Simulation summary

Formula	Space group	System	Functional	Remark	Result
wurtzite gallium(III) nitride	No. 186	F substituting for N (FN), uncharged defect, fluorine relaxed away from the ideal site, effectively an interstitial with an adjacent vacancy	DFT (PBEsol)	-	on-site force constant of F (softest direction) 3.0 eV/Å²; on-site force constant of F (intermediate direction) 6.3 eV/Å²; on-site force constant of F (stiffest direction) 12.0 eV/Å²
corundum-type gallia	-	F substituting for O (FO), q = +1	DFT (PBEsol)	-	on-site force constant of F (softest direction) 4.2 eV/Å²; on-site force constant of F (intermediate direction) 6.8 eV/Å²; on-site force constant of F (stiffest direction) 9.8 eV/Å²
zincblende aluminium phosphide	No. 216	F substituting for P (FP), uncharged defect, fluorine relaxed away from the ideal site, effectively an interstitial with an adjacent vacancy	HSE06 hybrid DFT	-	on-site force constant of F (softest direction) 2.5 eV/Å²; on-site force constant of F (intermediate direction) 3.3 eV/Å²; on-site force constant of F (stiffest direction) 10.4 eV/Å²
4H-silicon carbide	-	F substituting for C (FC), 4H polytype, hexagonal (h) C site, neutral, 1 unpaired electron, F relaxed off the site	HSE06 hybrid DFT	from a small supercell, whose images affect the defect strongly; rough, as a distortion around the defect is nearly unstable	on-site force constant of F (softest direction) 2.3 eV/Å²; on-site force constant of F (intermediate direction) 6.4 eV/Å²; on-site force constant of F (stiffest direction) 19.7 eV/Å²
zincblende boron arsenide	-	F substituting for As (FAs), charge state -1, 1 unpaired electron, off-center F	HSE06 hybrid DFT	-	on-site force constant of F (softest direction) 3.3 eV/Å²; on-site force constant of F (intermediate direction) 3.4 eV/Å²; on-site force constant of F (stiffest direction) 31.7 eV/Å²
magnesia	No. 225	F substituting for O (FO), q = +1	DFT (PBEsol)	-	on-site force constant of F (in any direction) 5.3 eV/Å²
BN	F-43m	interstitial F, charge -1	DFT (PBEsol)	-	on-site force constant of F (in any direction) 29.9 eV/Å²
zincblende indium(III) arsenide	-	F substituting for As (FAs), uncharged defect, fluorine relaxed away from the ideal site, effectively an interstitial with an adjacent vacancy	HSE06 hybrid DFT	rough, as a distortion around the defect is nearly unstable	on-site force constant of F (softest direction) 1.0 eV/Å²; on-site force constant of F (intermediate direction) 1.9 eV/Å²; on-site force constant of F (stiffest direction) 7.2 eV/Å²
wurtzite zinc(II) oxide	No. 186	F substituting for O (FO), q = +1	HSE06 hybrid DFT	-	on-site force constant of F (softest direction) 3.9 eV/Å²; on-site force constant of F (intermediate direction) 4.4 eV/Å²; on-site force constant of F (stiffest direction) 4.4 eV/Å²
diamond cubic silicon	No. 227	interstitial F atom (F(i)), q = -1	r2SCAN meta-GGA	-	on-site force constant of F (in any direction) 2.3 eV/Å²
rutile stannic oxide	-	F substituting for O (FO), q = +1	r2SCAN meta-GGA	-	on-site force constant of F (softest direction) 3.1 eV/Å²; on-site force constant of F (intermediate direction) 6.4 eV/Å²; on-site force constant of F (stiffest direction) 11.7 eV/Å²